First-principles data

Q: What does r2SCAN meta-GGA give for RbNaBe2P2 (P4mm)?
A: The average electron effective mass is 0.30 m0.

Task: estimate the PET-OMat-S (machine-learned potential) result for GaAlAs2 (Pmm2).
Answer: formation energy -0.41 eV/atom

Task: estimate the r2SCAN meta-GGA result for Nd3BaN (Pm-3m).
Answer: cell volume per atom 28.6 Å³ per atom

Task: estimate the BLYP result for PdTl2Cl6 (Fm-3m, #225).
Answer: calculated direct band gap 0.988 eV

Task: estimate the WC result for Ti2PdAl3 (R-3m) (on the lattice of Zr2PdAl3).
Answer: magnetization M 0.31 μ_B/atom

Task: estimate the DFT (PBEsol) result for ordered BiTe0.5S1.5 (P1, #1).
Answer: theoretical density 6.183 g/cm³, mean NN distance 2.546 Å, a-axis length 6.992 Å, unit-cell parameter c 8.091 Å, mean nearest-neighbor distance dNN(S) 2.424 Å and mean nearest-neighbor distance dNN(Te) 2.707 Å

Task: estimate the HSEsol result for LaNi (P21/m, #11).
Answer: average DOS within approximately ±0.4 eV of the Fermi level 0.647 states/eV per atom

Task: estimate the HSE06 hybrid DFT result for double perovskite strontium aluminum tantalate (+2% (110) biaxial strain).
Answer: calculated direct band gap 5.022 eV

Task: estimate the optB88-vdW result for BaSr3O4 (Pm-3m).
Answer: cell volume per atom 18.5 Å³ per atom

Task: estimate the DFT (PBEsol) result for ordered PbZn2S2.5Se0.5 (R3m, #160).
Answer: hole conductivity effective mass (directional harmonic mean) 0.504 m0

Task: estimate the MGGAC result for Co2PdSn4 (R-3m) (+0.75% biaxial strain in the (0001) plane).
Answer: calculated VBM–CBM gap 0.00 eV

Q: What does DFT (PBEsol) give for Al3PAsSb (C222, #21) (ε_[010] = -3%, uniaxial)?
A: The cell volume per atom is 23.8 Å³ per atom.

Q: What does DFT (PBEsol) give for KZn2InSe4 (I222, #23) (remark: without LO-TO splitting)?
A: The highest phonon wavenumber at q = 0 (without LO–TO splitting) is 318 cm⁻¹.

Task: estimate the PET-OMat-S (machine-learned potential) result for GeSnSeTe (R-3m).
Answer: Hill shear modulus 27.06 GPa, Hill-averaged Young's modulus 67.72 GPa, c11 78.28 GPa, c12 21.49 GPa, c13 34.90 GPa and c33 69.76 GPa

Task: estimate the vdW-DF3-opt1 result for Ti3RhZn2 (P4mm, #99).
Answer: formation energy -0.39 eV/atom

Q: What does SCAN+rVV10 give for PbHgSSe (P63mc, #186) (pressure: 1 GPa)?
A: The cell volume per atom is 27.7 Å³ per atom.